Computed values

compound, symmetry, case, functional, remark, result
Ni4PtFe4Mn(110) surface, "P4mm, #99", slab thickness = 3.6 Å, DFT-PBEsol, -, average nearest-neighbor distance ⟨dNN⟩ 2.414 Å; height difference between the highest and lowest nuclei in the film 2.177 Å; minimum interatomic distance 2.381 Å
Sn3V2Se10, "C2/m, #12", -, rVV10, without LO-TO splitting, maximum zone-center phonon frequency (no LO-TO splitting) 225 cm-1